Calculated properties

compound & space group & functional & remark & E$_{surf}$ [J/m2] \\
\hline
Cs$_2$Te$_2$S(110) slab & P2$_1$, no. 4 & r²SCAN+rVV10 & - & 0.27 \\
T2-MgAl$_2$C$_2$(01$\bar{1}$1) slab & - & r2SCAN meta-GGA & - & 1.60 \\
Ru$_3$In$_2$Sb$_5$(100) slab & I$\bar{4}$3m, no. 217 & r²SCAN+rVV10 & - & 1.36 \\
BeSiSb$_2$(213) slab & I$\bar{4}$2d, no. 122 & r²SCAN+rVV10 & may be polar & 1.07 \\